We ran HSE06 hybrid DFT on a Hf3ZrIn3(0001) slab (space group P63/m) (d_slab = 10.0 Å) and found that its density of electronic states g(E) within roughly 0.2 eV on either side of the Fermi level is 0.696 states/eV per atom.
When HfSn2S6 (space group C2/m) is calculated with r2SCAN+D3(BJ), the lowest photon energy hν with α ≥ 10 μm⁻¹ is 2.411 eV, the reflectivity at 589 nm is 28.19 %, the RI at 589 nm is 3.248, the extinction coefficient κ (λ = 589 nm) is 0.217, the RI at 193 nm is 2.843 and the extinction coefficient κ (λ = 193 nm) is 2.240.
When AgIn5 (space group P4/mmm) is calculated with HSE06 hybrid DFT (remark: doubtful: it includes the strain energy of another functional's geometry), the formation energy per atom is 0.01 eV/atom.
When Co3NiCu3 (space group I4mm) is calculated with EAM (force field), the volume per atom is 11.4 Å³ per atom.
When a CoNiAs(010) slab (space group Pnma) (d_slab = 3.5 Å) is calculated with r2SCAN+rVV10, the density of electronic states g(E) within roughly 0.2 eV on either side of the Fermi level is 0.815 states/eV per atom, the spin polarization near the Fermi level is -18.64 % and the max. atomic spin moment m_s is 1.777 Bohr magnetons.
We ran r2SCAN meta-GGA on a Mo atom occupying a Ru lattice site (MoRu) in Ru2ZnO6 (space group P42/mnm) (sublattice concentration 1/8) and found that its a is 4.561 Å, its lattice parameter c is 9.140 Å, its ⟨d⟩ from the doped site to its 6 NNs is 1.913 Å and its atomic volume change ΔΩ/Ω_0 is 0.878 %.
We ran r2SCAN+rVV10 on a Mo atom occupying a Mg lattice site (MoMg) (site 2 of 3) in modified spinel Mg2SiO4 (sublattice concentration 1/16) and found that its net μ_spin per cell is 2 Bohr magnetons.
When an ultrathin sheet of NbCoTe2 (space group P3m1) (2 ML) is calculated with HSE03 (remark: doubtful: the run may have ended in a false, metastable or unconverged electronic or spin state), the E_vac − E_VBM is 5.28 eV.